DFT results

Q: What does GW (G0W0@PBE) give for SnS (Pnma, no. 62) (under uniaxial strain of +1% in the [001] direction)?
A: The calculated smallest direct gap is 1.105 eV.
Experimentally, unstrained SnS (orthorhombic, Pnma) has a smallest direct gap of 1.3 eV (bulk).

Q: What does PBE+D3(BJ) give for ordered In0.25Ga0.75S (P3m1, no. 156)?
A: The volume is 22.7 Å³ per atom.

Q: What does PET-OMat-S (machine-learned potential) give for Sc5In2N7 (C2/m, no. 12) (-1.5% biaxial strain parallel to (001))?
A: The volume is 11.7 Å³ per atom.

Task: estimate the HSE06@PBE result for In5Ga3Se5S3 (Pm, no. 6) (+1% biaxial strain parallel to (001)).
Answer: calculated smallest direct gap 1.174 eV